Relaxed structures from a DFT study of W on Hf's site near the interface of amorphous HfO2 on monolayer WSe2

They can include metastable forms and reference structures, such as a clean host or a free molecule. Learned potentials proposed many of the starting structures, and made any amorphous part.

A periodic cell (H8Hf49O104Se32W17, charge -2), relaxed in r2SCAN+rVV10:
210
Lattice="13.1978 0 0 0 11.4296 0 0 0 20.1295" pbc="T T T"
Se 8.654 0.638 1.545
Se 6.97 3.492 1.526
Se 10.319 3.494 1.542
Se 5.279 6.36 1.545
Se 8.647 6.389 1.518
Se 2.011 0.627 1.627
Se 11.953 0.648 1.586
Se 5.313 0.666 1.579
Se 0.381 3.496 1.588
Se 3.641 3.463 1.598
Se 2.01 6.371 1.589
Se 11.952 6.356 1.574
Se 0.38 9.219 1.595
Se 6.999 9.246 1.555
Se 10.307 9.233 1.567
Se 3.635 9.265 1.617
W 5.328 2.559 3.24
W 8.651 2.556 3.188
W 3.643 5.391 3.226
W 6.992 5.423 3.165
W 10.281 5.405 3.202
W 5.322 8.29 3.196
W 8.642 8.279 3.21
W 11.931 8.258 3.247
W 6.987 11.146 3.222
W 10.298 11.134 3.24
W 2.009 2.534 3.278
W 11.926 2.547 3.253
W 0.376 5.407 3.255
W 2.016 8.262 3.271
W 0.364 11.11 3.287
W 3.693 11.147 3.287
Se 7.022 3.531 4.838
Se 5.326 6.359 4.807
Se 8.622 6.36 4.848
Se 5.38 0.684 4.942
Se 8.637 0.671 4.886
Se 11.917 0.655 4.94
Se 0.358 3.511 4.932
Se 3.666 3.503 4.911
Se 10.261 3.516 4.885
Se 11.905 6.349 4.911
Se 2.021 6.351 4.92
Se 0.367 9.197 4.943
Se 3.698 9.209 4.924
Se 6.982 9.222 4.873
Se 10.273 9.22 4.906
Se 2.022 0.634 4.959
H 5.467 6.871 7.118
O 5.509 3.426 7.246
H 8.454 6.931 7.342
H 2.67 5.601 7.55
H 0.412 0.321 7.568
O 6.017 6.391 7.748
O 0.141 10.831 7.72
O 1.042 2.117 7.782
O 11.081 2.454 7.832
O 3.485 6.059 7.799
O 8.385 7.626 8.01
Hf 6.024 1.694 8.065
O 4.066 0.971 8.256
O 2.801 9.412 8.265
O 8.045 1.303 8.42
O -0.001 5.045 8.498
Hf 12.769 3.169 8.642
O 1.119 7.641 8.648
Hf 5.078 4.712 8.69
O 11.959 8.593 8.889
O 6.076 11.154 8.922
O 10.707 6.339 8.975
Hf 2.478 1.911 9.11
Hf 0.726 9.642 9.134
O 3.25 3.861 9.235
Hf 3.122 7.561 9.212
O 5.056 8.614 9.203
Hf 10.003 8.205 9.297
Hf 4.139 10.505 9.317
Hf 10.011 1.95 9.351
Hf 12.724 6.703 9.524
Hf 6.777 7.351 9.462
O 8.901 3.654 9.585
O 5.81 2.791 9.692
O 2.103 0.006 9.786
O 6.82 5.25 9.778
O 8.153 9.173 9.826
O 9.923 11.199 9.751
Hf 7.846 11.203 9.87
O 4.608 6.337 10.19
O 11.817 1.299 10.304
O 0.885 2.902 10.263
O 11.396 3.629 10.327
Hf 9.961 5.148 10.577
O 2.043 6.258 10.698
O 8.877 6.989 10.717
O 2.326 9.052 10.708
Hf 7.301 3.432 10.901
O 13.124 10.521 10.943
O 8.322 1.419 11.082
Hf 2.398 4.281 11.108
O 3.196 2.145 11.162
O 13.189 7.917 11.183
O 10.537 8.951 11.192
O 4.234 10.87 11.34
O 11.593 6.058 11.372
Hf 11.233 11.058 11.376
O 6.532 7.821 11.5
O 7.027 10.491 11.678
Hf 12.654 2.635 11.823
Hf 1.831 10.967 11.838
Hf 8.468 8.727 12.021
O 8.926 4.269 12.1
Hf 5.2 6.336 12.152
Hf 1.747 7.734 12.194
O 6.444 4.697 12.337
Hf 4.427 1.288 12.444
O 6.3 2.082 12.39
O 0.865 4.286 12.401
O 3.83 4.714 12.409
Hf 11.694 7.637 12.648
O 0.792 1.239 12.657
O 11.27 1.247 12.743
O 3.766 7.823 12.682
W 5.533 9.315 12.678
O 9.385 10.676 12.828
Hf 7.64 0.58 13.072
O 1.351 9.524 13.189
O 2.978 0.172 13.411
O 11.814 3.714 13.36
O 9.744 7.984 13.446
O 11.862 9.559 13.619
O 5.629 11.335 13.591
O 0.392 7.191 13.678
O 8.565 2.249 13.817
Hf 7.763 4.2 13.838
O 7.308 8.985 13.752
O 3.622 2.474 13.992
O 7.899 6.2 14.061
Hf 10.527 2.43 14.232
Hf 0.057 5.088 14.175
O 11.429 6.183 14.153
O 5.104 6.199 14.293
Hf 1.839 1.502 14.462
Hf 4.094 4.356 14.483
O 2.503 5.649 14.57
O 4.853 9.012 14.646
Hf 10.172 10.056 14.744
O 0.71 3.159 14.864
O 6.124 3.795 14.965
Hf 6.538 7.574 15.015
Hf 0.295 9.379 15.027
O 9.548 4.277 15.109
Hf 9.679 6.492 15.094
O 7.723 11.38 15.08
O 10.252 0.659 15.263
Hf 3.452 7.334 15.263
Hf 5.625 10.765 15.524
O 1.17 11.232 15.456
O 2.026 8.639 15.815
O 10.113 8.357 15.884
O 11.887 10.28 16.017
O 11.482 2.625 16.09
O 13.128 5.195 16.19
O 7.895 6.879 16.376
O 2.261 2.073 16.506
O 5.13 7.303 16.478
O 6.048 1.146 16.612
O 4.148 4.015 16.552
O 6.688 9.436 16.599
O 8.085 2.876 16.849
O 12.847 8.004 16.831
O 3.989 11.083 16.791
Hf 8.274 0.782 16.921
Hf 0.212 3.218 16.913
Hf 6.143 3.39 16.987
Hf 11.371 0.579 17.105
O 10.152 5.859 17.068
O 2.905 6.578 17.072
O 9.586 10.619 17.137
Hf 10.045 3.746 17.22
Hf 1.927 0.133 17.403
O 0.052 1.185 17.595
Hf 10.786 8.911 17.732
Hf 1.644 8.003 17.846
O 6.405 5.15 17.949
Hf 12.322 6.128 17.917
O 9.933 1.696 17.955
Hf 3.176 3.109 18.114
O 11.843 4.108 18.169
Hf 8.137 6.45 18.241
Hf 4.716 6.491 18.212
O 1.362 9.95 18.34
Hf 5.062 0.499 18.398
O 1.375 3.752 18.406
O 7.283 0.078 18.539
Hf 7.061 9.443 18.537
O 5.208 2.584 18.612
O 8.844 8.378 18.551
O 11.694 10.551 18.683
O 3.097 1.113 18.802
O 8.951 4.587 18.89
O 0.758 6.611 18.894
O 11.236 7.438 18.927
O 6.444 7.497 18.901
H 12.634 10.431 18.914
O 3.55 8.069 18.96
O 3.595 4.976 19.142
H 2.676 5.299 19.235
H 4.052 8.905 19.159
O 5.231 10.092 19.152
H 8.395 4 19.42

A periodic cell (H8Hf49O104Se32W17, charge -1, net moment 1 μB), relaxed in r2SCAN+rVV10:
210
Lattice="13.1978 0 0 0 11.4296 0 0 0 20.1295" pbc="T T T"
Se 5.298 0.688 1.521
Se 6.939 3.498 1.544
Se 8.617 6.398 1.519
Se 1.998 0.624 1.649
Se 8.623 0.644 1.566
Se 11.931 0.66 1.591
Se 0.362 3.498 1.592
Se 3.623 3.468 1.62
Se 10.296 3.497 1.553
Se 1.993 6.367 1.603
Se 5.254 6.373 1.557
Se 11.928 6.361 1.571
Se 0.354 9.222 1.597
Se 10.287 9.242 1.57
Se 3.602 9.286 1.637
Se 6.97 9.267 1.57
W 8.628 2.566 3.2
W 3.637 5.404 3.245
W 6.963 5.441 3.176
W 10.257 5.415 3.203
W 5.292 8.298 3.207
W 8.63 8.289 3.211
W 11.905 8.261 3.249
W 10.285 11.135 3.246
W 6.913 11.19 3.235
W 1.981 2.539 3.289
W 5.305 2.514 3.254
W 11.907 2.555 3.262
W 0.347 5.406 3.258
W 1.978 8.264 3.276
W 0.326 11.106 3.293
W 3.739 11.191 3.291
Se 6.994 3.535 4.844
Se 5.314 6.383 4.835
Se 8.61 0.675 4.89
Se 0.335 3.516 4.944
Se 3.644 3.501 4.918
Se 10.238 3.528 4.888
Se 1.989 6.352 4.921
Se 8.602 6.373 4.852
Se 11.878 6.354 4.913
Se 0.337 9.198 4.948
Se 3.669 9.231 4.923
Se 6.959 9.24 4.871
Se 10.252 9.226 4.912
Se 2.012 0.626 4.952
Se 5.384 0.707 5.03
Se 11.893 0.663 4.952
H 5.887 6.639 7.034
H 2.914 5.716 7.109
O 5.468 3.436 7.276
H 8.522 7.076 7.3
H 0.422 0.339 7.522
O 3.587 6.078 7.703
O 0.17 10.848 7.713
O 0.995 2.063 7.768
O 10.991 2.529 7.809
O 6.202 6.291 7.883
O 8.448 7.742 8.001
Hf 5.996 1.706 8.054
O 2.855 9.386 8.2
O 4.071 0.947 8.292
O 8.006 1.351 8.464
O 13.134 5.008 8.525
O 1.085 7.655 8.537
Hf 12.729 3.121 8.613
Hf 5.046 4.702 8.733
O 11.984 8.632 8.915
O 6.069 11.135 8.963
Hf 2.445 1.877 9.087
O 3.224 3.788 9.147
O 10.726 6.375 9.051
Hf 3.036 7.514 9.097
Hf 0.712 9.645 9.108
Hf 9.96 2.035 9.342
Hf 10.066 8.242 9.315
O 5.062 8.507 9.28
Hf 4.121 10.46 9.316
Hf 6.868 7.485 9.464
O 8.798 3.751 9.622
Hf 12.793 6.676 9.568
O 5.858 2.895 9.701
O 9.906 11.255 9.709
O 2.141 11.386 9.803
O 8.175 9.212 9.877
Hf 7.837 11.242 9.891
O 11.869 1.338 10.16
O 0.899 2.924 10.226
O 6.53 5.496 10.188
O 4.114 6.062 10.225
O 11.319 3.62 10.34
Hf 9.962 5.173 10.627
O 1.671 6.229 10.606
O 2.316 9.015 10.616
O 8.849 7.028 10.746
O 13.115 10.56 10.919
Hf 7.313 3.333 11.026
Hf 2.406 4.362 10.99
O 8.363 1.443 11.111
O 3.219 2.092 11.121
O 13.181 8.013 11.198
O 10.55 8.992 11.221
Hf 11.237 11.134 11.274
O 11.623 6.055 11.415
O 4.283 10.743 11.382
O 6.429 7.861 11.564
O 7.026 10.486 11.705
Hf 12.695 2.651 11.78
Hf 1.771 10.962 11.848
Hf 5.261 6.106 11.91
O 8.896 4.32 12.146
Hf 1.8 7.732 12.14
Hf 8.506 8.749 12.057
Hf 4.4 1.27 12.44
O 6.3 1.935 12.364
O 0.926 4.211 12.382
O 3.8 4.686 12.382
O 6.377 4.478 12.514
O 3.898 7.846 12.496
O 0.773 1.214 12.646
O 11.242 1.293 12.604
W 5.441 9.397 12.644
Hf 11.761 7.652 12.658
O 9.365 10.652 12.872
Hf 7.661 0.533 13.149
O 1.413 9.466 13.167
O 11.813 3.718 13.311
O 2.964 0.167 13.391
O 9.78 8.058 13.518
O 0.479 7.076 13.587
O 5.605 11.262 13.616
O 7.205 8.946 13.709
O 11.976 9.493 13.721
O 8.6 2.239 13.825
Hf 7.852 4.208 13.944
O 3.682 2.473 13.995
Hf 0.068 5.042 14.116
O 7.99 6.216 14.107
O 5.24 6.28 14.092
Hf 10.58 2.401 14.205
O 11.466 6.199 14.165
Hf 4.255 4.353 14.428
Hf 1.859 1.514 14.47
O 2.661 5.613 14.556
O 4.874 8.997 14.601
O 0.668 3.101 14.825
Hf 10.286 9.973 14.767
O 7.658 0.029 15.14
O 10.516 0.571 15.095
O 6.217 3.841 15.061
O 9.617 4.264 15.146
Hf 6.632 7.535 15.073
Hf 0.378 9.335 15.118
Hf 9.765 6.482 15.162
Hf 3.521 7.302 15.23
O 1.176 11.245 15.453
Hf 5.597 10.762 15.592
O 2.208 8.692 15.774
O 10.176 8.313 15.983
O 11.477 2.608 16.09
O 13.16 5.147 16.127
O 11.945 10.16 16.174
O 7.934 6.878 16.449
O 5.194 7.161 16.42
O 2.265 2.084 16.484
O 4.193 4.011 16.535
O 13.13 7.857 16.639
O 6.645 9.408 16.636
O 6.021 1.152 16.7
O 3.98 11.09 16.821
O 8.088 2.879 16.885
Hf 0.217 3.209 16.895
Hf 11.391 0.575 17.041
Hf 8.22 0.793 17.023
O 2.955 6.556 17.037
O 9.549 10.661 16.975
Hf 6.152 3.388 17.066
O 10.171 5.845 17.113
Hf 10.077 3.736 17.251
Hf 1.907 0.135 17.412
O 0.048 1.176 17.592
Hf 12.399 6.164 17.822
Hf 1.713 7.985 17.811
Hf 10.623 8.996 17.849
O 9.937 1.663 17.924
O 6.436 5.139 18.023
Hf 3.169 3.125 18.093
O 11.885 4.129 18.133
Hf 4.708 6.446 18.212
Hf 8.124 6.422 18.325
O 1.371 9.923 18.282
O 1.375 3.764 18.379
Hf 5.02 0.525 18.478
O 7.27 0.047 18.612
O 8.801 8.41 18.637
Hf 6.966 9.42 18.616
O 5.179 2.605 18.669
O 3.063 1.137 18.801
O 11.36 7.525 18.831
O 11.508 10.661 18.754
O 8.978 4.575 18.924
O 0.798 6.604 18.857
O 6.418 7.472 18.918
O 3.597 8.033 18.945
O 3.583 4.97 19.147
H 12.398 10.553 19.123
H 4.074 8.874 19.188
O 5.163 10.085 19.167
H 2.669 5.297 19.275
H 8.469 3.994 19.508

A periodic cell (H8Hf49O104Se32W17, net moment 2 μB), relaxed in r2SCAN+rVV10:
210
Lattice="13.1978 0 0 0 11.4296 0 0 0 20.1295" pbc="T T T"
Se 6.99 3.522 1.537
Se 8.661 6.413 1.531
Se 2.03 0.662 1.629
Se 5.328 0.694 1.605
Se 8.676 0.673 1.551
Se 11.969 0.676 1.596
Se 0.401 3.524 1.59
Se 3.663 3.498 1.61
Se 10.338 3.521 1.553
Se 2.031 6.398 1.602
Se 5.299 6.39 1.559
Se 11.973 6.386 1.574
Se 0.401 9.25 1.598
Se 3.658 9.29 1.615
Se 7.02 9.276 1.562
Se 10.328 9.261 1.571
W 8.666 2.586 3.202
W 3.67 5.423 3.241
W 7.002 5.443 3.18
W 10.308 5.435 3.208
W 5.342 8.322 3.207
W 8.664 8.311 3.215
W 7.022 11.175 3.23
W 10.309 11.159 3.247
W 2.027 2.566 3.285
W 5.352 2.604 3.252
W 11.949 2.579 3.259
W 0.385 5.43 3.258
W 2.043 8.302 3.275
W 11.951 8.286 3.25
W 0.392 11.142 3.291
W 3.692 11.163 3.294
Se 5.351 6.399 4.829
Se 8.645 6.388 4.848
Se 5.39 0.707 4.932
Se 8.662 0.701 4.899
Se 11.935 0.681 4.94
Se 0.376 3.541 4.94
Se 3.682 3.533 4.922
Se 10.283 3.548 4.893
Se 7.041 3.562 4.857
Se 2.028 6.384 4.913
Se 11.926 6.38 4.918
Se 0.387 9.229 4.946
Se 3.718 9.238 4.933
Se 10.296 9.247 4.911
Se 7.005 9.254 4.879
Se 2.039 0.666 4.967
H 5.827 6.641 7.043
H 2.825 5.643 7.208
O 5.463 3.421 7.274
H 8.495 7.034 7.311
H 0.38 0.346 7.542
O 3.551 6.061 7.691
O 0.135 10.849 7.713
O 0.96 2.074 7.77
O 10.986 2.489 7.831
O 6.157 6.28 7.881
O 8.412 7.72 7.988
Hf 5.967 1.709 8.101
O 2.827 9.383 8.187
O 4.037 0.944 8.281
O 7.979 1.332 8.46
O 13.117 5.022 8.501
O 1.059 7.655 8.537
Hf 12.704 3.144 8.629
Hf 5.01 4.696 8.737
O 11.956 8.625 8.907
O 10.697 6.373 9.032
O 6.038 11.127 8.961
Hf 2.412 1.874 9.087
O 3.186 3.789 9.15
Hf 3.012 7.515 9.094
Hf 0.677 9.644 9.112
Hf 10.032 8.24 9.3
O 5.033 8.506 9.263
Hf 4.091 10.454 9.309
Hf 9.939 2.008 9.363
Hf 6.835 7.469 9.46
O 8.775 3.729 9.615
Hf 12.76 6.681 9.563
O 5.812 2.878 9.716
O 9.883 11.22 9.728
O 2.106 11.383 9.795
O 8.136 9.192 9.857
Hf 7.816 11.22 9.886
O 0.855 2.906 10.239
O 6.506 5.461 10.183
O 4.107 6.073 10.211
O 11.786 1.326 10.264
O 11.305 3.624 10.336
Hf 9.934 5.167 10.604
O 1.655 6.226 10.609
O 2.29 9.015 10.608
O 8.807 7.013 10.724
O 13.084 10.56 10.927
Hf 7.292 3.333 11.028
Hf 2.361 4.35 11.005
O 8.351 1.431 11.105
O 3.184 2.084 11.119
O 13.156 8.011 11.191
O 10.513 8.964 11.208
Hf 11.195 11.094 11.336
O 11.587 6.059 11.4
O 4.254 10.74 11.373
O 6.396 7.848 11.551
O 7.007 10.47 11.696
Hf 12.653 2.631 11.817
Hf 1.743 10.977 11.84
Hf 5.229 6.096 11.908
Hf 8.473 8.719 12.047
O 8.862 4.327 12.126
Hf 1.771 7.733 12.132
O 6.277 1.917 12.336
Hf 4.38 1.259 12.426
O 0.884 4.213 12.392
O 3.758 4.694 12.383
O 6.335 4.458 12.523
O 3.869 7.846 12.479
W 5.407 9.384 12.636
O 0.764 1.224 12.659
O 11.254 1.229 12.732
Hf 11.729 7.646 12.65
O 9.354 10.652 12.852
Hf 7.64 0.527 13.124
O 1.377 9.48 13.166
O 11.785 3.703 13.342
O 2.946 0.165 13.386
O 9.75 8.039 13.494
O 0.458 7.079 13.591
O 5.589 11.255 13.604
O 7.164 8.925 13.692
O 11.917 9.527 13.662
O 8.558 2.242 13.8
Hf 7.84 4.216 13.935
O 3.68 2.47 13.984
Hf 0.043 5.044 14.136
O 7.973 6.221 14.082
O 5.211 6.281 14.085
Hf 10.535 2.396 14.247
O 11.45 6.196 14.158
Hf 4.264 4.345 14.429
Hf 1.865 1.525 14.47
O 2.656 5.589 14.592
O 4.827 8.986 14.601
O 0.679 3.122 14.845
Hf 10.238 10.023 14.762
O 6.225 3.859 15.072
O 9.602 4.259 15.137
Hf 9.747 6.49 15.146
Hf 6.614 7.521 15.069
Hf 0.34 9.395 15.065
O 7.678 11.36 15.105
O 10.228 0.636 15.277
Hf 3.486 7.28 15.254
O 1.203 11.236 15.454
Hf 5.609 10.732 15.567
O 2.07 8.604 15.783
O 10.149 8.349 15.93
O 11.917 10.29 16.039
O 11.494 2.592 16.099
O 13.149 5.183 16.158
O 7.932 6.843 16.426
O 5.179 7.134 16.417
O 2.28 2.076 16.486
O 4.21 3.985 16.533
O 6.048 1.134 16.637
O 6.664 9.36 16.594
O 12.904 8.003 16.809
O 3.997 11.059 16.815
Hf 8.292 0.775 16.937
O 8.117 2.86 16.867
Hf 0.231 3.216 16.904
Hf 11.388 0.574 17.129
Hf 6.183 3.391 17.07
O 10.191 5.843 17.09
O 2.942 6.577 17.08
O 9.593 10.607 17.161
Hf 10.083 3.727 17.256
Hf 1.931 0.146 17.418
O 0.071 1.185 17.604
Hf 1.679 8.004 17.835
Hf 10.788 8.915 17.788
Hf 12.369 6.128 17.898
O 9.954 1.684 17.984
O 6.44 5.139 18.036
Hf 3.202 3.117 18.091
O 11.888 4.102 18.164
Hf 4.73 6.478 18.231
Hf 8.16 6.432 18.308
O 1.376 9.947 18.322
Hf 5.07 0.501 18.424
O 1.407 3.768 18.378
O 7.299 0.062 18.541
Hf 7.078 9.433 18.549
O 8.864 8.37 18.592
O 5.22 2.577 18.662
O 11.714 10.553 18.709
O 3.106 1.126 18.795
O 8.994 4.574 18.921
O 0.796 6.613 18.883
O 11.277 7.423 18.927
O 6.456 7.498 18.903
O 3.597 8.083 18.936
H 12.654 10.43 18.94
O 3.617 4.973 19.146
H 2.696 5.291 19.239
H 4.101 8.915 19.156
O 5.256 10.089 19.165
H 8.464 3.987 19.477

A periodic cell (H8Hf49O104Se32W17, net moment 2 μB), relaxed in r2SCAN+rVV10:
210
Lattice="13.1978 0 0 0 11.4296 0 0 0 20.1295" pbc="T T T"
Se 1.993 0.688 1.633
Se 5.299 0.72 1.612
Se 8.643 0.696 1.568
Se 11.932 0.702 1.615
Se 0.365 3.549 1.601
Se 3.631 3.532 1.617
Se 10.303 3.549 1.568
Se 6.959 3.554 1.556
Se 2.002 6.417 1.605
Se 5.275 6.414 1.579
Se 8.624 6.435 1.558
Se 11.932 6.412 1.581
Se 0.36 9.275 1.599
Se 3.627 9.3 1.615
Se 6.982 9.291 1.59
Se 10.286 9.282 1.592
W 8.635 2.609 3.217
W 6.966 5.471 3.209
W 10.274 5.46 3.227
W 5.302 8.336 3.23
W 8.63 8.332 3.242
W 6.986 11.201 3.245
W 1.995 2.592 3.292
W 5.318 2.627 3.261
W 11.916 2.606 3.275
W 0.355 5.457 3.265
W 3.643 5.454 3.259
W 2.004 8.323 3.272
W 11.916 8.31 3.262
W 0.36 11.164 3.3
W 3.659 11.185 3.289
W 10.274 11.182 3.265
Se 5.349 0.728 4.94
Se 8.626 0.724 4.915
Se 3.652 3.556 4.932
Se 7.007 3.579 4.869
Se 10.251 3.572 4.908
Se 1.997 6.415 4.924
Se 5.316 6.42 4.875
Se 8.613 6.411 4.878
Se 11.898 6.406 4.929
Se 3.668 9.267 4.931
Se 6.965 9.281 4.898
Se 10.265 9.27 4.931
Se 2.011 0.688 4.967
Se 11.907 0.703 4.953
Se 0.348 3.567 4.951
Se 0.355 9.25 4.952
O 5.533 3.466 7.335
H 5.588 7.022 7.251
H 8.412 7.101 7.323
H 2.712 5.233 7.359
H 0.392 0.22 7.591
O 3.434 5.797 7.667
O 0.164 10.718 7.75
O 0.956 1.999 7.781
O 10.96 2.522 7.788
O 8.355 7.743 8.047
O 5.829 6.639 8.107
O 3.788 8.911 8.108
Hf 5.96 1.722 8.163
O 4.05 0.906 8.303
O 13.132 4.99 8.423
O 1.059 7.717 8.449
O 7.957 1.335 8.487
Hf 12.701 3.1 8.597
Hf 4.999 4.717 8.775
O 11.903 8.602 8.862
O 10.681 6.347 9.043
Hf 2.935 7.364 8.989
O 6.037 11.108 9.038
Hf 2.404 1.806 9.107
O 3.265 3.677 9.231
Hf 9.932 2.029 9.323
Hf 10.02 8.217 9.344
Hf 0.496 9.594 9.289
Hf 4.112 10.396 9.347
Hf 12.752 6.623 9.501
O 8.789 3.764 9.63
Hf 6.959 7.482 9.649
O 2.101 11.249 9.686
O 9.876 11.245 9.692
O 5.823 2.894 9.778
Hf 7.829 11.209 9.937
O 8.185 9.187 9.982
O 11.808 1.353 10.143
O 0.883 2.939 10.209
O 6.465 5.538 10.22
O 11.336 3.645 10.309
O 3.989 6.026 10.261
O 5.387 8.679 10.356
O 2.421 8.931 10.367
O 1.534 6.184 10.551
Hf 9.979 5.151 10.67
O 8.786 6.976 10.727
Hf 2.37 4.393 10.99
O 13.189 8.113 11.036
O 13.078 10.659 10.981
O 8.354 1.427 11.117
Hf 7.34 3.327 11.062
O 3.048 1.819 11.164
O 10.562 8.973 11.211
O 11.691 6.072 11.346
Hf 11.158 11.164 11.315
O 4.184 10.831 11.388
Hf 12.679 2.689 11.787
O 7.059 10.451 11.766
Hf 1.782 11.171 11.835
Hf 5.216 6.058 11.972
Hf 1.789 7.84 12.041
O 8.944 4.267 12.164
Hf 8.593 8.748 12.219
O 6.635 7.726 12.348
W 5.306 9.38 12.324
O 6.306 1.966 12.405
O 0.958 4.178 12.403
O 3.845 4.548 12.358
Hf 4.395 1.296 12.514
O 6.453 4.5 12.5
O 11.243 1.34 12.588
Hf 11.841 7.643 12.643
O 3.809 7.753 12.552
O 0.753 1.274 12.707
O 9.457 10.69 12.8
O 1.409 9.557 13.011
Hf 7.643 0.541 13.141
O 11.867 3.725 13.341
O 9.922 7.774 13.36
O 2.961 0.173 13.46
O 0.553 7.083 13.457
O 5.586 11.239 13.519
O 8.657 2.219 13.814
O 11.926 9.443 13.779
Hf 7.851 4.136 13.983
O 3.665 2.455 14.054
O 8.063 6.108 14.116
O 5.205 6.162 14.088
Hf 10.624 2.401 14.231
Hf 0.196 5.063 14.16
O 11.614 6.175 14.204
O 8.036 9.076 14.236
O 5.144 8.959 14.378
Hf 1.848 1.514 14.539
Hf 4.184 4.344 14.489
O 2.606 5.615 14.507
Hf 10.103 9.952 14.798
O 0.691 3.112 14.88
Hf 6.764 7.576 14.85
O 6.175 3.764 15.031
O 7.592 0.155 15.116
O 10.575 0.534 15.067
Hf 9.843 6.432 15.124
Hf 3.597 7.354 15.065
Hf 0.328 9.363 15.128
O 9.671 4.224 15.164
Hf 5.576 10.789 15.523
O 1.133 11.261 15.493
O 2.251 8.719 15.619
O 10.283 8.252 15.941
O 11.509 2.587 16.129
O 0.049 5.142 16.177
O 5.288 7.296 16.273
O 11.941 10.133 16.27
O 7.964 6.978 16.363
O 2.267 2.096 16.541
O 4.18 4.025 16.565
O 0.01 7.841 16.561
O 5.999 1.159 16.697
O 6.602 9.601 16.711
O 3.966 11.098 16.79
O 8.083 2.883 16.864
O 3.048 6.584 16.881
O 9.487 10.623 16.873
Hf 11.396 0.565 17.026
Hf 8.186 0.788 17.034
Hf 0.23 3.208 16.955
Hf 6.145 3.365 17.042
O 10.155 5.844 17.12
Hf 10.081 3.726 17.267
Hf 1.893 0.141 17.452
O 0.039 1.161 17.651
Hf 1.794 7.971 17.693
Hf 12.449 6.182 17.811
Hf 10.63 9 17.81
O 9.912 1.639 17.899
O 6.471 5.162 17.899
Hf 4.78 6.479 18.033
O 11.89 4.157 18.148
Hf 3.184 3.14 18.151
Hf 8.151 6.453 18.205
O 1.433 9.876 18.245
Hf 5.016 0.509 18.444
O 1.381 3.727 18.472
O 8.819 8.42 18.624
Hf 6.975 9.452 18.63
O 7.274 0.097 18.668
O 5.196 2.596 18.682
O 3.079 1.125 18.832
O 0.888 6.604 18.78
O 11.447 7.582 18.802
O 11.356 10.703 18.789
O 8.961 4.594 18.913
O 6.437 7.486 18.855
O 3.65 8.021 18.855
O 3.642 5.042 19.084
H 4.107 8.858 19.133
H 2.745 5.402 19.232
O 5.175 10.112 19.233
H 12.203 10.627 19.248
H 8.395 4.03 19.457
